Computed values

compound & symmetry & system & functional & remark & upper cutoff frequency for 50% of the cumulative phonon thermal conductivity [THz] & Λph at 50% cumulative κph [nm] \\
\hline
3C-SiC & F-43m & B on Si's site, charge -1, no free-carrier scattering, 1e20 defects/cm³, 300 K, relaxation-time approximation & HSE06 (partly with r²SCAN force constants) + T-matrix and Boltzmann transport & the same calculation in r2SCAN missed its lab check on dopants that give free carriers; the defect's scattering is probably a little low & 4.7 & 790 \\